r2SCAN meta-GGA run on Ge dangling bond (backed by two O and one Ge) with Sb in place of the Ge near the interface of GeO2 on Ge(001) (model 2), 1.2 Å into the amorphous GeO2 from interface 1 (remark: one site in one model; not checked against measurements) finished: passivation reaction energy (negative if exothermic) exchanging atoms with rhombohedral Sb and Ge (Fermi level at mid-gap of Ge) = -0.33 eV